First-principles data

compound  symmetry  case  theory  remark  result
LaVF7  P21/c  -  r²SCAN+U+rVV10  the magnetic order is undecided  maximum local magnetic moment 0.77 Bohr magnetons; magnetic polarization J 0.11 T; magnetic energy difference ΔE = E_other − E_FM (lowest-energy other order) 0.0 meV per magnetic atom
AlMo2N5  P-3  NSP calculation  r2SCAN meta-GGA  -  volume 14.0 Å3/atom
tin monoarsenide (SnAs)  I41md  -  the learned potential PET-MAD, at its own relaxed structure and not DFT's  -  MLIP-relaxed volume 24.39 Å3/atom; formation energy from a machine learning potential at its own optimized geometries 0.181 eV atom⁻¹; MLIP energy above competing phases (MLIP-relaxed structures) 240 meV/atom
(110)-oriented cubic boron monoarsenide surface  F-43m  -  r²SCAN+rVV10  -  ionization energy 5.30 eV
LiAgVO4  Imma  -  r2SCAN meta-GGA  the magnetic order is undecided  maximum local magnetic moment 0.46 Bohr magnetons; magnetic polarization J 0.14 T; magnetic energy difference ΔE = E_other − E_FM (lowest-energy other order) 1 meV per magnetic atom
CoMnTe2  P-4m2  -  HSE06 hybrid DFT  -  computed smallest direct gap 0.84 eV
YZr2Te3  P63/mmc  -  r²SCAN+rVV10  -  mass per unit volume 7.11 g/cm^3; signed distance to the hull of all other phases (positive above) 127 meV/atom; atomization energy per atom 5.11 eV atom⁻¹; N(E_F) 0.56 per eV per atom
NiZr2O5  P-1  -  r²SCAN+U  -  mass per unit volume 5.91 g/cm^3; signed distance to the hull of all other phases (positive above) 62 meV/atom